Crystal  Symmetry  System  Functional  Remark  Result
indium gallium zinc oxide  No. 10  Ga-site Sn neighboring the In vacancy (Sn_{Ga}–V_{In}), with its cations ordered, on the In site with 6 O neighbours at a mean 2.19 Å, net spin 2 μB at charge +2 and 1 μB at charge +1  DD-r²SCAN + one-dimensional multiphonon theory with HSE06 coupling  the same atoms are lower as another defect; from an extrapolated curve; other routes probably dominate; such values missed their lab check badly, and real capture can be far faster  direct multiphonon capture cross-section at 300 K (electron capture at charge +2) 1.8e-19 cm²
reaction MoH2Cp2* + O* → MoH2(Cp)* + cyclo[CH(O)CHCHCHCH]* on Mo(110) precovered with 6.8 O per nm²  -  1.75 nm² cell  harmonic transition-state theory on RPBE//rev-vdW-DF2  an adsorbate's ring lies on the surface, and has nearly left its metal; the barrier may be far too high, as the path may not begin at the reactant's lowest pose; the barrier may be too low, as DFT didn't follow the whole path; DFT didn't follow the whole path; may be too fast, as any rise to the separated fragments isn't counted  log10 of the forward rate constant in s⁻¹ (200 °C, per site at unit coverages) -6.2; log10 of the forward rate constant in s⁻¹ (300 °C, per site at unit coverages) -2.9; log10 of the forward rate constant in s⁻¹ (400 °C, per site at unit coverages) -0.6
Cp/Al-terminated NiAl(100)  -  1.49 nm² cell  rev-vdW-DF2  not checked against measurements  mean formation energy per adsorbate (0.7 per nm², against CH4(g) and H2(g)) 3.71 eV; mean formation energy per adsorbate (1.3 per nm², against CH4(g) and H2(g)) 3.77 eV; mean formation energy per adsorbate (2.0 per nm², against CH4(g) and H2(g)) 3.81 eV; mean formation energy per adsorbate (2.7 per nm², against CH4(g) and H2(g)) 3.83 eV; mean formation energy per adsorbate (3.3 per nm², against CH4(g) and H2(g)) 4.24 eV; mean formation energy per adsorbate (4.0 per nm², against CH4(g) and H2(g)) 4.57 eV
splitting of surface-bound NH3 into surface-bound NH2 and H on the iridium (111) surface already carrying 1.2 cyclopentadienyl ligands per square nanometer  -  1.61 nm² cell  rev-vdW-DF2  this method missed its lab check on clean surfaces' barriers; the clean surface's cell may differ in width  energy of the transition state less that on the clean surface, both relative to the gas 0.19 eV
bare tetragonal SrTiO3(001), TiO2-ended  -  ordered monolayer of the phosphonic acid C10H6F17O3P (R-PO(OH)2 → RPO3H* + H*, R = 1H,1H,2H,2H-perfluorodecyl, H* on a surface anion), 1.65 molecules per nm², 1 per cell  BEEF-vdW on rev-vdW-DF2 geometries  this kind of calculation missed its lab check; such changes were mostly too negative  change in work function on coating (the step in the vacuum level, with no band bending) -0.56 eV
O-back-bonded Si dangling bond (two Si neighbours plus one O) near SiO2 on Si(001), model 3  -  0.7 Å into the Si from interface 2, total charge 0, reaction: Si-H + HF → Si-F + H2  hybrid DFT (HSE06)  one path at one site in one model; an end point may not be fully relaxed; not checked against measurements  energy of the initial state relative to the neutral passivated site alone and HF in the gas 0.24 eV; energy of the transition state relative to the neutral passivated site alone and HF in the gas 1.57 eV; reaction energy from separated reactants to separated products -0.89 eV
hydroxylated (-111)-oriented monoclinic HfO2 surface with 2.3 × 10¹⁴ terminal and 2.3 × 10¹⁴ bridging OH per cm²  -  band of the Al-C stretch of CH3 bonded to Al and Hf (mixed with the Al-O stretch of OH bonded to Al and Hf; one mode per cell) at the reacting site after the step O-H* + AlMe3 → O-AlMe2* + CH4, 1.3 nm² cell  DFT (PBEsol)  the product may have lower forms  mean length of the stretching bonds 2.023 Å
Hf0.5Zr0.5O2:(Ca,Ta) in the polar Pca2₁ phase, on 3.12% and 6.25% of cation sites respectively  -  stress-free, one quasi-random Zr15Hf14Ta2CaO64 cell, lowest unconstrained path found for polarization reversal in 32 formula units  HSE06 on r²SCAN+rVV10 geometries  -  computed band gap (at the transition state) 5.4 eV
the reaction NH2* → NH* + H* on Al-terminated Ni2Al3(10-11)  -  -  rev-vdW-DF2  -  N-H distance in the transition state (breaking bond) 1.53 Å; magnitude of the transition state's imaginary frequency (rigid slab) 1297 cm-1; net Bader charge on the adsorbate in the transition state -1.93 e; zero-point correction to the forward barrier -0.24 eV
nickel disilicide  No. 225  Si-site Fe (Fe_{Si})  DFT (r2SCAN)  not checked against measurements  solution energy (against bulk Fe and bulk Si) -0.10 eV
otherwise clean InSb(110) surface  -  reaction AsH3(g) + CH3* → AsH2* + CH4(g) (exchange with a surface group; the molecule's H atom bonds to the surface group's C atom, and the rest of the molecule stays on the surface) at a surface In atom, a neighbouring Sb bears H, 1.80 nm² cell  transition-state theory on rev-vdW-DF2//r²SCAN+rVV10  not checked against measurements  log10 of the rate of crossing the barrier in s⁻¹ (from the gas at 1 Torr, per free site, 300 °C) -3.0; log10 of the rate of crossing the barrier in s⁻¹ (from the gas at 1 Torr, per free site, 400 °C) -2.3; log10 of the rate of crossing the barrier in s⁻¹ (from the gas at 1 Torr, per free site, 500 °C) -1.7; log10 of the rate constant of crossing the barrier in s⁻¹ (from the adsorbed state, 300 °C) 3.6; log10 of the rate constant of crossing the barrier in s⁻¹ (from the adsorbed state, 400 °C) 4.7; log10 of the rate constant of crossing the barrier in s⁻¹ (from the adsorbed state, 500 °C) 5.6
interstitial oxygen near the interfaces of a HfO2/SiO2 bilayer dielectric on Si(001)  -  0.8 Å into the Si from interface 1, the upper (001) face of Si against SiO2, bonded to 2 Si at charge 0, bonded to 2 Si at charge -2  hybrid DFT (HSE06)  one site in one model; its depth differs with its charge; this method missed its lab check  isotropic O-17 hyperfine coupling of the atom with the most spin (charge state -1) -60.8 MHz
reaction Al(MeCp)Cl* → Al(MeCp)* + Cl* on Al-terminated D023-ZrAl3(110)  -  -  harmonic transition-state theory on optB88-vdW//rev-vdW-DF2  the same calculation in rev-vdW-DF2 missed its lab check on barriers  log10 of the forward rate constant in s⁻¹ (200 °C) 11.6; log10 of the forward rate constant in s⁻¹ (300 °C) 11.8; log10 of the forward rate constant in s⁻¹ (400 °C) 12.0; log10 of the backward rate constant in s⁻¹ (300 °C, per site at unit coverages) 11.7
(0001) face of beta-Si3N4 carrying 6.0 NH2 and 6.0 NH groups per square nanometer  -  etch step (*N)2(*NH)Si(CH3) + HF(g) + H2O(g) → (*N)2SiF(CH3)···*NH2 + H2O(g) (HF adding across the Si-N back bond (to *NH), with H2O as the proton's relay), 1.50 nm² cell  RPBE//r²SCAN+rVV10  r2SCAN+rVV10 missed its lab check on barriers; a better way to the gas may need less; a proton is already shared or passed in the adsorbed state  overall barrier (largest rise from any state to a later one, desorption included) 1.81 eV
diffusion of the pair of substitutional Ag and a vacancy on Si sites along the (114)[1-10] symmetric tilt grain boundary in C11b WSi2  -  -  DFT (r2SCAN)  not checked against measurements; may be too low, as the bulk's cell is small  segregation energy from the same defect in bulk WSi2 (negative if bound) -4.03 eV
scission of the Si-N bond of Si(OH)3-NH2 (a Si3N4 model cluster) by HF2⁻ in aqueous solution  -  4 further explicit waters, etchant at 1 mol/L, associative path  ωB97M-V/SMD//B3LYP-D4  this method missed its lab check; ωB97M-V's Si-N barriers are far below those from measured etch rates  gas-phase electronic part of the Gibbs energy barrier at 25 °C -2.4 kJ/mol; continuum solvation part of the Gibbs energy barrier at 25 °C -49.5 kJ/mol; zero-point part of the Gibbs energy barrier at 25 °C 22.0 kJ/mol; thermal enthalpy part of the Gibbs energy barrier at 25 °C -4.0 kJ/mol; entropic (-TΔS) part of the Gibbs energy barrier at 25 °C 57.7 kJ/mol
α-Al2O3  R-3c  W on Al's site, net spin 3 μB at charge 0 and 2 μB at charge -1  DD-r²SCAN  a lower state was found; such values missed their lab check  emission width at 0 K (hole capture at charge -1) 0.72 eV
H adsorbed on clean GaN(10-10), coverage 2.0 nm⁻²  -  reaction H(g) → H(surface), 0.99 nm² cell  HSE06//r²SCAN+rVV10  not checked against measurements  mean reaction energy (from zero up to this coverage) -3.21 eV
Si(100)-(2×1), with one Br on each dimer atom, after replacing 3.4 Br per nm² by F  -  removal of one surface atom as SiF(g), 1.18 nm² cell  RPBE//r²SCAN+rVV10  not checked against measurements; an upper bound  removal energy (at the easiest site found, with any ligands taken from the surface) 5.14 eV
wurtzite AlN with In on 8.33% of the cation sites and Y on 8.33% of the cation sites  -  stress-free, one quasi-random Al40In4Y4N48 cell, uniform polarization reversal through the layered hexagonal structure  r²SCAN+rVV10  this method missed its lab check; real films switch at far lower fields  intrinsic coercive field from the path's steepest slope (forward) 31.4 MV/cm; intrinsic coercive field from the path's steepest slope (backward) 30.6 MV/cm
anatase TiO2(101), bare  -  reaction Sn(NMe2)4 → Sn(NMe2)3* + NMe2* (dissociative adsorption), 1.16 nm² cell  HSE06-D3(BJ)//r²SCAN+rVV10  r2SCAN+rVV10 missed its lab check on barriers; crowded by its periodic images  activation barrier (from the adsorbed state) 0.03 eV; transition-state energy (relative to the separated reactants) -2.50 eV; reverse barrier 0.09 eV; overall barrier (largest rise from any state to a later one) 0.03 eV
freestanding Hf0.5Zr0.5O2 membrane with (111) faces and 6 cation layers, derived from the monoclinic P21/c polymorph  -  Hf and Zr in alternate planes, bare, doped with 2 N for O and 1 O vacancy per 49 Å² cell, dopants in the outermost cation layer  PBEsol on r²SCAN+rVV10 geometries  the same calculation in r2SCAN+rVV10 missed its lab check  segregation energy from the film's middle (negative if favorable) -0.533 eV per N
CHCHCC adsorbed on Si/Ti-terminated Ti5Si3(0001)  -  -  rev-vdW-DF2  the program warned about an electronic state  shortest bond from adsorbate C to surface Si 1.83 Å; shortest bond from adsorbate C to surface Ti 2.08 Å; longest C-C bond length within the adsorbate 1.44 Å; C-H bond length within the adsorbate 1.10 Å
Zn2SnO4 (P4122), with 3.12% of O replaced by H (1.5 × 10^21 cm^-3)  -  periodic array of neutral dopants, site beside 3 Zn and 1 Sn, at the undoped r2SCAN lattice, site symmetry 1, no spin-orbit coupling  LAK on r²SCAN geometries  the same calculation in HSE06 missed its lab check  computed change in the band gap on doping (between the host-like band edges) 0.271 eV
amorphous multicomponent oxide with In, Ga and Zn cations in a mole ratio of 3:2:1  -  In atom (bonded to 6 O; 3.74 Å from the defect) at an O vacancy holding one H (charge -1; as H on metal; the missing O was bonded to 2 In, 1 Ga and 1 Zn; nearest metals Ga at 2.1 Å, In at 2.1 Å, Zn at 2.5 Å, In at 2.5 Å and In at 3.6 Å)  DFT (r2SCAN)  not checked against measurements; a learned potential made the glass; metals trap two of the electrons, and in HSE06 such forms are almost never as stable as charge +1; includes a lasting rearrangement of the glass; without the cell's charged background, about 0.2 eV higher per unit of positive charge; with the core hole its sign may differ  initial-state In 1s binding-energy shift (relative to its element's mean in the defect-free film) -0.53 eV; initial-state In 1s binding-energy shift (relative to the same atom without the defect) -0.20 eV
gas-phase formation of HfH2(CH3O)2 and AlH2(CH3O) from HfH(CH3O)3 and AlH3 via ligand exchange  -  -  r²SCAN-D4//ωB97X-D3(BJ)  not checked against measurements  reaction enthalpy at 298 K 47.6 kJ/mol
monoclinic zirconium oxide  -  Zr-site Si neighboring Zr-site Si (Si_{Zr}–Si_{Zr}), charge +1, spin 1/2, about C1 symmetry, nucleus: O with 2 Si at 1.66 to 1.88 Å and 1 Zr at 2.37 Å, 4.26 Å from the atom with the most spin  r²SCAN on HSE06 geometries  -  net spin on the atom (in its Voronoi cell) 0.026 electrons
HfO2:(Sc,W) in the polar Pca2₁ phase, on 12.5% and 6.25% of cation sites respectively  -  stress-free, one quasi-random Hf26Sc4W2O64 cell, uniform polarization reversal with the polar and spacer layers swapping roles  DFT (LDA)  not checked against measurements; another path to the same state is lower  switching barrier 100.8 meV per formula unit
amorphous multicomponent oxide with In, Ga and Zn cations in a mole ratio of 3:1:1  -  Zn atom (with a share of the trapped electrons; neighbours O at 2.00, 2.02 and 2.07 Å; nearest metal In at 2.60 Å; 4.19 Å from the defect) at interstitial H (charge -1; as a hydroxyl; nearest metals Zn at 2.4 Å, In at 2.6 Å, Ga at 2.6 Å, In at 2.7 Å and In at 2.9 Å)  DFT (r2SCAN)  such values missed their lab check; a learned potential made the glass; metals trap two of the electrons, and in HSE06 such forms are almost never as stable as charge +1; includes a lasting rearrangement of the glass; the sign means little, as η is near 1  quadrupole coupling C_Q of ⁶⁷Zn -16.7 MHz; field-gradient asymmetry η 0.96
niobium(IV) carbide  No. 225  Si impurity, rich limits set by the pure elements or spontaneous vacancies, ignoring other compounds  DFT (r2SCAN)  this method missed its lab check; this route is in doubt  equilibrium activation energy of diffusion by Nb vacancies, from its most stable site (Nb-rich) 6.89 eV; equilibrium activation energy of diffusion by C vacancies, from its most stable site (Nb-rich) 3.42 eV; equilibrium activation energy of diffusion by Nb vacancies, from its most stable site (C-rich) 6.82 eV; equilibrium activation energy of diffusion by C vacancies, from its most stable site (C-rich) 3.61 eV
individual lead atom on otherwise adsorbate-free W2N(001) with a tetragonal β-Mo2N-type lattice  -  -  rev-vdW-DF2  the surface is metastable, as it has a lower form  distance to the nearest N atom (at the easiest hop's saddle) 2.62 Å; height above the clean surface's outermost atom (at the easiest hop's saddle) 2.17 Å; Bader charge (at the easiest hop's saddle) 0.16 e; magnitude of its Hirshfeld spin moment (at the easiest hop's saddle) 0.00 μB
SnO2 with an amorphous structure  -  reaction Sn-O + H2 → Sn-H + H-O of one molecule with one Sn-O bond, at one 2.03 Å bond picked as typical, with the attacked Sn bonded to 6 O, and the leaving O to 3 Sn at angles of 107° and 127° to the bond  PBE0-D3(BJ) on r²SCAN+rVV10 geometries  not checked against measurements; a learned potential made the glass; the search is unsure in glasses with a metal  energy of the molecule beside the bond before it reacts (relative to the free gas and the empty glass) 0.27 eV